First-principles data

Crystal	Space group	lab value	Theory	Result
Li3B4O6N	R3	-	HSE	calculated VBM–CBM gap 8.76 eV
Sr2Ti2RuN5(010) surface	Immm, No. 71	-	r²SCAN	surface energy 1.39 J/m^2
RuVF6	P-1, No. 2	-	r2SCAN+U	shear modulus μ 34 GPa; modulus of elasticity 80 GPa
Cu2Ga2O5	P-1, No. 2	-	r²SCAN	density 5.98 g/cm^3; ΔE vs. competing phases 24 meV atom⁻¹; E_coh 4.55 eV/atom
MgZrSnO4	P21/c	-	r2SCAN+rVV10	density 5.24 g/cm^3; ΔE vs. competing phases 90 meV atom⁻¹; E_coh 6.06 eV/atom
Cu2Sn2O5	P4/mmm, No. 123	-	r2SCAN+rVV10	formation energy -1.15 eV/atom
NaMoRe2O6	P-1	-	r²SCAN	formation energy -1.66 eV/atom
inverse spinel NiFe2O4	P4_122, No. 91	NiFe2O4 (spinel, Fd-3m): density 5.38 g/cm³ (298 K)	HSE	calculated minimum direct energy gap 3.53 eV; density 5.38 g/cm^3
MnV2O5	C2/c, No. 15	-	r2SCAN+U	largest atom-resolved magnetic moment 4.16 μ_B; saturation magnetic polarisation J_s 0.00 T; energetic preference for ferromagnetism over the lowest-lying alternative ordering -34 meV per magnetic atom
Mn4Pd	I4/m, No. 87	-	r²SCAN	formation energy -0.21 eV/atom
Ca2La3Ge5	Cmcm, No. 63	-	r²SCAN	atomic volume 26.1 Å³ per atom
GeV2S4	P2_1/m, No. 11	-	r²SCAN	density 3.60 g/cm^3; E_coh 4.39 eV/atom